Relaxed structures from a DFT study of a free-standing (101) film of 6 cation layers cut from tetragonal (P42/nmc) Hf0.5Zr0.5O2; indexed on a 3.6 × 3.6 × 5.2 Å cell, Hf and Zr in alternate planes, with 2 H2O taken up on each face, doped with 1 La for Hf and 1 interstitial H per 45 Å² cell

They can include metastable forms, forms that only their symmetry keeps from distorting, and reference structures, such as a clean host or a free molecule. Many lattices were held, and may come from another functional. Learned potentials proposed many of the starting structures, and made any amorphous part.

A film (9 H, 11 Hf, 1 La, 52 O and 12 Zr atoms), relaxed in r2SCAN+rVV10:
85
Lattice="7.1594 0 0 3.5797 6.2971 0 0 0 34.2" pbc="T T F"
H 1.829 2.386 7.004
H 5.41 2.396 7.004
O 1.825 1.508 7.393
O 5.406 1.514 7.385
H 3.61 0.139 7.639
H 7.202 0.139 7.64
O 3.613 6.247 8.587
O 7.2 6.247 8.587
O 5.408 3.707 8.993
O 8.988 3.705 8.998
Zr 1.828 1.42 9.396
Zr 5.408 1.419 9.386
Hf 3.619 4.443 9.692
Hf 7.198 4.443 9.693
O 3.62 2.22 10.095
O 7.196 2.22 10.094
O 5.406 5.862 10.466
O 8.984 5.864 10.466
O 3.617 4.362 11.686
O 7.195 4.361 11.686
O 1.829 1.706 12.01
O 5.407 1.704 12.016
Zr 5.407 5.719 12.528
Zr 8.987 5.722 12.526
Hf 3.618 2.499 12.614
Hf 7.198 2.497 12.62
O 7.198 0.253 13.143
O 3.616 0.25 13.155
O 5.408 3.847 13.466
O 8.984 3.846 13.463
O 3.616 2.375 14.645
O 7.198 2.372 14.653
O 5.403 5.992 14.952
O 8.99 5.992 14.95
Zr 5.403 3.688 15.521
Zr 8.988 3.687 15.515
Hf 3.616 0.513 15.554
Hf 7.196 0.51 15.557
O 3.615 4.536 16.132
O 7.197 4.552 16.105
O 1.839 1.812 16.421
O 5.397 1.81 16.422
O 3.613 0.361 17.618
O 7.203 0.361 17.593
O 5.421 3.964 17.902
O 8.971 3.955 17.902
Zr 1.831 1.658 18.481
Zr 5.403 1.652 18.483
Hf 3.61 4.788 18.519
Hf 7.198 4.795 18.479
O 3.621 2.547 19.025
O 7.193 2.492 19.124
O 5.363 6.067 19.38
O 9.035 6.08 19.375
O 7.242 4.663 20.504
O 3.567 4.611 20.594
O 1.879 1.922 20.842
O 5.358 1.893 20.848
Hf 7.192 2.77 21.396
Zr 8.989 5.913 21.443
Zr 5.412 5.956 21.426
Hf 3.631 2.76 21.48
O 7.207 0.541 21.969
O 3.616 0.433 22.155
O 5.497 4.049 22.215
O 8.859 4.002 22.338
O 7.048 2.6 23.48
O 3.688 2.768 23.507
O 5.155 5.928 23.962
O 9.257 5.963 24.049
Zr 5.418 3.895 24.276
Zr 8.954 3.829 24.387
Hf 7.244 0.881 24.544
La 3.602 0.682 24.806
O 7.181 4.569 25.178
O 1.669 2.006 25.32
O 5.609 2.107 25.514
O 3.636 4.132 25.565
H 3.665 4.92 26.162
H 5.643 2.172 26.472
O 7.147 0.203 26.567
H 5.572 0.06 27.096
H 0.617 0.654 27.135
O 4.577 0.048 27.195
H 7.908 5.413 27.196

A film (9 H, 11 Hf, 1 La, 52 O and 12 Zr atoms), relaxed in r2SCAN+rVV10:
85
Lattice="7.1594 0 0 3.5797 6.2971 0 0 0 34.5" pbc="T T F"
H 1.833 2.387 7.023
H 5.415 2.388 7.023
O 1.839 1.508 7.409
O 5.42 1.509 7.409
H 3.624 0.136 7.66
H 7.204 0.137 7.661
O 3.627 6.245 8.609
O 7.207 6.245 8.608
O 5.416 3.705 9.017
O 8.995 3.705 9.017
Zr 1.837 1.418 9.412
Zr 5.416 1.418 9.411
Hf 3.626 4.44 9.713
Hf 7.206 4.442 9.715
O 3.627 2.219 10.114
O 7.206 2.218 10.116
O 5.419 5.862 10.488
O 8.994 5.862 10.488
O 3.626 4.36 11.706
O 7.207 4.36 11.708
O 1.839 1.705 12.035
O 5.415 1.704 12.035
Zr 5.417 5.722 12.548
Zr 8.996 5.72 12.549
Hf 3.627 2.499 12.639
Hf 7.206 2.495 12.64
O 3.627 0.249 13.177
O 7.207 0.253 13.163
O 5.415 3.847 13.485
O 8.998 3.847 13.488
O 3.628 2.374 14.669
O 7.205 2.372 14.672
O 5.413 5.992 14.975
O 9.003 5.993 14.976
Zr 5.418 3.69 15.536
Zr 9.002 3.691 15.542
Hf 3.629 0.511 15.581
Hf 7.208 0.513 15.583
O 7.208 4.553 16.123
O 3.631 4.534 16.163
O 1.842 1.813 16.445
O 5.409 1.815 16.446
O 3.63 0.36 17.64
O 7.2 0.362 17.619
O 5.438 3.957 17.927
O 8.981 3.966 17.93
Zr 1.838 1.662 18.505
Zr 5.417 1.669 18.504
Hf 3.638 4.786 18.539
Hf 7.207 4.798 18.515
O 3.625 2.552 19.034
O 7.212 2.491 19.162
O 5.369 6.086 19.397
O 9.034 6.07 19.403
O 7.149 4.663 20.534
O 3.688 4.599 20.623
O 1.903 1.913 20.874
O 5.353 1.947 20.878
Zr 8.99 5.971 21.437
Hf 3.612 2.769 21.514
Hf 7.222 2.754 21.463
Zr 5.415 5.916 21.455
O 7.195 0.548 21.874
O 3.626 0.452 22.202
O 8.874 4.088 22.263
O 5.59 4.015 22.413
O 7.479 2.502 23.54
O 3.539 2.833 23.546
O 9.281 5.955 24.048
O 5.086 6.014 24.111
Zr 8.953 3.906 24.32
Zr 5.365 3.9 24.445
La 3.631 0.706 24.76
Hf 7.131 0.917 24.768
O 7.179 4.586 25.18
O 5.525 2.079 25.312
O 1.648 2.103 25.682
O 3.55 4.153 25.655
H 3.553 4.922 26.274
H 1.804 2.312 26.607
O 7.018 0.202 26.749
O 4.334 0.132 27.239
H 5.319 0.236 27.195
H 7.757 5.48 27.153
H 0.389 0.526 27.477

A film (9 H, 11 Hf, 1 La, 52 O and 12 Zr atoms), relaxed in r2SCAN+rVV10:
85
Lattice="7.1594 0 0 3.5797 6.2971 0 0 0 34.4" pbc="T T F"
H 1.904 2.413 6.978
H 5.486 2.416 6.977
O 1.909 1.534 7.364
O 5.491 1.536 7.361
H 0.117 0.166 7.613
H 3.691 0.164 7.612
O 3.695 6.272 8.561
O 7.278 6.272 8.559
O 5.487 3.731 8.965
O 9.065 3.73 8.969
Zr 1.907 1.443 9.366
Zr 5.487 1.442 9.362
Hf 3.697 4.466 9.662
Hf 7.275 4.468 9.664
O 3.697 2.245 10.065
O 7.275 2.244 10.069
O 5.488 5.887 10.437
O 9.064 5.887 10.437
O 3.697 4.386 11.655
O 7.275 4.385 11.657
O 1.908 1.728 11.981
O 5.484 1.728 11.984
Zr 5.486 5.743 12.498
Zr 9.065 5.745 12.497
Hf 3.696 2.523 12.585
Hf 7.276 2.52 12.586
O 3.695 0.273 13.126
O 7.276 0.277 13.111
O 5.485 3.871 13.435
O 9.067 3.871 13.431
O 3.695 2.399 14.615
O 7.278 2.397 14.618
O 5.479 6.017 14.921
O 9.07 6.016 14.921
Hf 3.695 0.535 15.524
Hf 7.275 0.538 15.527
Zr 5.481 3.715 15.488
Zr 9.065 3.714 15.482
O 3.693 4.559 16.109
O 7.275 4.577 16.068
O 1.914 1.839 16.39
O 5.481 1.837 16.389
O 3.693 0.384 17.584
O 7.282 0.386 17.563
O 5.502 3.99 17.874
O 9.045 3.981 17.87
Zr 1.906 1.692 18.448
Zr 5.485 1.685 18.449
Hf 3.686 4.809 18.482
Hf 7.277 4.822 18.458
O 3.698 2.575 18.978
O 7.272 2.514 19.105
O 5.449 6.094 19.346
O 9.112 6.109 19.34
O 7.333 4.687 20.478
O 3.635 4.623 20.566
O 5.421 1.937 20.817
O 1.971 1.97 20.822
Hf 7.261 2.778 21.407
Zr 9.067 5.94 21.398
Zr 5.493 5.995 21.38
Hf 3.711 2.793 21.457
O 7.288 0.571 21.818
O 3.698 0.476 22.144
O 5.608 4.112 22.207
O 8.892 4.04 22.357
O 7.006 2.526 23.485
O 3.784 2.856 23.488
O 5.202 5.979 23.992
O 9.398 6.037 24.059
Zr 5.528 3.93 24.264
Zr 9.116 3.923 24.389
La 3.692 0.73 24.704
Hf 7.352 0.941 24.714
O 7.302 4.609 25.125
O 1.8 2.102 25.259
O 5.676 2.128 25.626
O 3.774 4.176 25.598
H 3.77 4.945 26.217
H 5.522 2.337 26.551
O 0.304 0.225 26.694
H 2.004 0.257 27.14
H 6.725 5.5 27.095
O 2.99 0.152 27.183
H 6.93 0.544 27.423

A film (9 H, 11 Hf, 1 La, 52 O and 12 Zr atoms), relaxed in r2SCAN+rVV10:
85
Lattice="7.1594 0 0 3.5797 6.2971 0 0 0 34.9" pbc="T T F"
H 1.83 2.345 7.006
H 5.413 2.32 7.014
O 5.409 1.445 7.41
O 1.827 1.461 7.382
H 3.64 0.076 7.648
H 7.176 0.077 7.65
O 3.629 6.187 8.598
O 7.189 6.187 8.596
O 5.41 3.645 9.015
O 8.99 3.651 9
Zr 1.83 1.361 9.382
Zr 5.41 1.365 9.415
Hf 3.619 4.383 9.705
Hf 7.201 4.384 9.706
O 3.614 2.161 10.103
O 7.206 2.161 10.103
O 5.411 5.81 10.477
O 8.986 5.804 10.477
O 3.619 4.303 11.698
O 7.199 4.301 11.698
O 1.831 1.647 12.043
O 5.409 1.652 12.017
Zr 5.411 5.671 12.534
Zr 8.989 5.664 12.536
Hf 3.621 2.441 12.633
Hf 7.199 2.439 12.641
O 7.196 0.197 13.149
O 3.624 0.19 13.17
O 5.411 3.794 13.477
O 8.986 3.796 13.483
O 3.626 2.315 14.658
O 7.191 2.315 14.675
O 5.404 5.941 14.963
O 8.997 5.944 14.977
Zr 5.408 3.645 15.525
Zr 8.994 3.651 15.533
Hf 3.617 0.454 15.586
Hf 7.203 0.452 15.576
O 7.197 4.511 16.094
O 3.624 4.477 16.159
O 1.857 1.763 16.431
O 5.378 1.767 16.455
O 7.222 0.322 17.592
O 3.592 0.28 17.664
O 5.457 3.947 17.946
O 8.947 3.934 17.912
Zr 1.83 1.614 18.466
Zr 5.405 1.644 18.492
Hf 7.213 4.742 18.543
Hf 3.621 4.732 18.571
O 3.612 2.53 18.884
O 7.209 2.468 19.176
O 9.117 6.047 19.383
O 5.246 6.073 19.47
O 3.565 4.48 20.648
O 7.207 4.84 20.599
O 5.124 1.724 21.017
O 2.145 1.739 21.156
Zr 8.941 5.915 21.415
Zr 5.451 5.946 21.515
La 7.211 2.698 21.711
Hf 3.677 2.857 21.877
O 7.153 0.308 22.187
O 5.342 4.143 22.613
O 3.65 0.088 22.68
O 9.179 4.114 22.714
H 6.228 0.143 23.664
O 3.929 2.503 23.915
O 7.202 2.665 24.072
O 5.783 0.061 24.544
O 5.174 6.093 24.625
Zr 8.992 3.912 24.72
Zr 5.487 3.967 24.71
Hf 3.467 0.651 24.804
O 7.326 4.889 25.258
Hf 7.381 1.155 25.518
O 1.996 2.085 25.667
O 3.643 4.247 25.808
O 5.971 2.565 26.253
H 3.643 4.967 26.495
O 4.139 0.892 26.733
H 5.21 2.054 26.662
O 7.206 0.166 27.245
H 3.438 1.276 27.27
H 6.504 0.257 27.894

A film (9 H, 11 Hf, 1 La, 52 O and 12 Zr atoms), relaxed in r2SCAN+rVV10:
85
Lattice="7.1594 0 0 3.5797 6.2971 0 0 0 34.7" pbc="T T F"
H 1.82 2.363 6.989
H 5.397 2.364 6.989
O 1.821 1.484 7.374
O 5.399 1.484 7.373
H 3.608 0.109 7.625
H 7.188 0.11 7.623
O 3.608 6.218 8.571
O 7.188 6.218 8.573
O 5.4 3.678 8.981
O 8.978 3.678 8.981
Zr 1.821 1.392 9.376
Zr 5.4 1.392 9.375
Hf 3.61 4.414 9.677
Hf 7.189 4.414 9.679
O 3.61 2.192 10.078
O 7.189 2.191 10.08
O 5.396 5.835 10.451
O 8.979 5.835 10.451
O 3.608 4.331 11.669
O 7.188 4.332 11.673
O 1.819 1.678 11.999
O 5.398 1.678 11.999
Zr 5.396 5.694 12.51
Zr 8.98 5.694 12.51
Hf 3.609 2.47 12.61
Hf 7.188 2.467 12.6
O 3.608 0.228 13.122
O 7.188 0.22 13.139
O 5.391 3.82 13.451
O 8.984 3.82 13.451
O 7.187 2.344 14.623
O 3.609 2.345 14.651
O 5.405 5.967 14.937
O 8.971 5.968 14.937
Hf 3.608 0.478 15.533
Zr 5.4 3.669 15.502
Zr 8.976 3.669 15.501
Hf 7.188 0.485 15.561
O 3.608 4.543 16.064
O 7.188 4.497 16.136
O 1.772 1.788 16.414
O 5.443 1.788 16.415
O 3.606 0.35 17.541
O 7.189 0.315 17.646
O 5.353 3.949 17.889
O 9.022 3.948 17.889
Zr 1.807 1.651 18.454
Zr 5.409 1.652 18.456
Hf 3.608 4.756 18.501
Hf 7.188 4.766 18.509
O 7.188 2.571 18.911
O 3.608 2.463 19.142
O 5.557 6.069 19.368
O 8.818 6.069 19.366
O 3.608 4.815 20.524
O 7.188 4.594 20.634
O 1.531 1.703 21.073
O 5.684 1.703 21.07
Zr 5.423 5.908 21.405
Zr 8.95 5.906 21.403
La 3.608 2.724 21.695
Hf 7.187 2.884 21.846
O 3.609 0.313 22.365
O 3.606 6.229 22.452
O 5.51 4.12 22.599
O 8.864 4.12 22.599
H 7.184 0.728 23.034
O 7.182 2.274 23.74
O 3.607 2.61 24.095
O 1.696 0.011 24.513
O 5.523 0.009 24.517
Hf 3.61 0.616 24.721
Zr 5.314 4.053 24.688
Zr 9.067 4.056 24.687
O 7.188 4.776 25.097
Hf 7.19 0.827 25.462
O 3.611 4.743 25.581
O 5.754 2.448 25.966
O 1.457 2.455 25.966
H 2.111 2.137 26.617
H 5.109 2.136 26.628
O 3.604 1.027 26.697
H 3.571 0.386 27.41
O 7.202 0.511 27.408
H 3.606 5.897 27.711

A film (9 H, 11 Hf, 1 La, 52 O and 12 Zr atoms), relaxed in r2SCAN+rVV10:
85
Lattice="7.1594 0 0 3.5797 6.2971 0 0 0 34.9" pbc="T T F"
H 5.368 2.08 6.991
H 1.831 2.351 6.981
O 1.785 1.441 7.289
O 5.357 1.278 7.517
H 10.605 6.237 7.673
H 7.305 6.285 7.707
O 3.706 6.052 8.585
O 7.052 6.074 8.618
O 8.97 3.591 8.966
O 5.368 3.546 9.11
Zr 1.791 1.264 9.272
Zr 5.368 1.333 9.532
Hf 7.189 4.274 9.712
Hf 3.575 4.304 9.763
O 3.527 2.08 10.107
O 7.217 2.068 10.089
O 8.986 5.723 10.474
O 5.318 5.768 10.542
O 7.204 4.23 11.68
O 3.54 4.206 11.79
O 5.354 1.642 11.994
O 1.824 1.613 12.238
Zr 8.944 5.585 12.518
Zr 5.345 5.665 12.557
Hf 3.616 2.376 12.741
Hf 7.16 2.404 12.774
O 7.113 0.177 13.072
O 3.62 0.13 13.28
O 5.528 3.776 13.528
O 8.746 3.828 13.629
O 3.599 2.524 14.746
O 7.116 2.217 14.828
O 5.037 5.671 15.331
O 9.311 5.654 15.506
Zr 5.418 3.605 15.591
Zr 8.914 3.625 15.674
La 3.597 0.385 15.897
Hf 7.187 0.599 16.126
O 7.135 4.326 16.366
O 1.713 1.824 16.801
O 5.525 1.85 16.903
O 3.636 3.882 16.893
H 3.661 2.999 17.291
O 0.211 0.135 18.08
O 3.603 0.344 18.209
O 8.795 3.897 18.549
O 5.439 3.93 18.838
Zr 1.746 1.613 18.944
Zr 5.305 1.705 19.072
Hf 3.459 4.681 19.163
Hf 7.156 4.884 19.253
O 3.486 2.539 19.516
O 7.177 2.189 19.841
O 9.043 6.1 19.931
O 5.6 6.235 20.168
O 7.493 4.51 21.216
O 3.583 4.662 21.173
O 5.185 1.896 21.418
O 1.831 2.032 21.853
Hf 7.007 2.693 22.049
Zr 8.927 5.946 22.037
Zr 5.289 6.086 22.177
Hf 3.594 2.887 22.304
O 7.058 0.617 22.651
O 5.43 4.117 22.831
O 3.59 0.29 22.895
O 9.404 4.297 23.251
O 7.168 2.845 24.102
O 4.105 2.475 24.219
O 5.163 6.104 24.548
O 5.504 0.069 24.917
Zr 5.434 3.98 24.966
Hf 3.466 0.705 25.182
Zr 8.904 4.091 25.163
Hf 7.23 1.097 25.28
O 1.909 2.123 25.672
O 7.137 4.926 25.694
O 3.634 4.317 26.101
O 6.038 2.5 26.36
H 3.726 5.138 26.708
H 5.287 2.037 26.842
O 0.349 0.262 27.123
O 4.01 1.112 27.089
H 3.334 1.597 27.571
H 7.113 0.621 27.919

A film (9 H, 11 Hf, 1 La, 52 O and 12 Zr atoms), relaxed in r2SCAN+rVV10:
85
Lattice="7.1594 0 0 3.5797 6.2971 0 0 0 34.8" pbc="T T F"
H 5.535 2.42 6.989
H 2.028 1.941 7.068
O 5.494 1.501 7.267
O 1.891 1.192 7.651
H 3.894 6.27 7.792
H 6.933 6.267 7.788
O 7.462 5.967 8.547
O 3.553 6.08 8.68
O 5.401 3.617 9.007
Zr 5.391 1.25 9.233
O 8.952 3.509 9.174
Zr 1.763 1.358 9.677
Hf 3.594 4.257 9.766
Hf 7.161 4.32 9.792
O 3.677 2.045 10.073
O 7.069 2.075 10.235
O 8.996 5.777 10.531
O 5.516 5.727 10.552
O 3.595 4.178 11.749
O 7.292 4.216 11.816
O 1.85 1.777 12.018
O 5.362 1.557 12.355
Zr 8.973 5.648 12.535
Zr 5.429 5.557 12.599
Hf 7.177 2.361 12.786
Hf 3.591 2.416 12.869
O 0.111 0.172 13.012
O 3.539 0.158 13.238
O 5.404 3.749 13.551
O 9.092 3.848 13.727
H 5.525 0.948 14.445
O 5.49 0.116 14.942
O 7.293 2.2 14.889
O 3.552 2.247 14.963
O 5.342 6.025 15.328
Zr 8.976 3.49 15.701
La 5.402 3.666 15.876
Zr 3.547 0.436 16.042
Hf 7.243 0.477 16.196
O 7.487 4.712 16.262
O 3.276 4.691 16.557
O 1.767 1.778 16.888
O 5.496 1.542 17.02
O 3.47 0.29 18.094
O 0.289 0.232 18.24
O 8.8 3.814 18.542
O 5.386 3.984 18.48
Zr 1.761 1.617 19.015
Zr 5.307 1.643 19.038
Hf 3.425 4.662 19.011
Hf 7.13 4.817 19.202
O 3.555 2.53 19.532
O 7.087 2.349 19.767
O 8.948 6.047 19.834
O 5.718 6.172 20.154
O 3.585 4.683 21.046
O 7.491 4.483 21.182
O 5.192 1.809 21.417
O 1.815 2.007 21.649
Hf 6.997 2.66 21.985
Zr 8.903 5.92 21.978
Zr 5.281 6.027 22.116
Hf 3.579 2.881 22.158
O 7.073 0.583 22.596
O 5.4 4.063 22.738
O 3.558 0.235 22.845
O 9.398 4.242 23.147
O 7.159 2.81 24.027
O 4.061 2.44 24.104
O 5.142 6.037 24.482
O 5.485 0.015 24.796
Zr 5.402 3.919 24.886
Hf 3.445 0.657 25.081
Zr 8.884 4.032 25.066
Hf 7.209 1.043 25.183
O 1.887 2.063 25.581
O 7.123 4.873 25.604
O 3.606 4.257 26.021
O 6.007 2.438 26.264
H 3.692 5.086 26.621
H 5.255 1.971 26.748
O 0.302 0.207 27.029
O 4.001 1.056 26.994
H 3.326 1.536 27.484
H 7.034 0.56 27.811
